{"formula": "cubic NiGa2", "sg": "#225", "xc": "r2SCAN", "total magnetic moment per atom [μB per atom]": 0.00}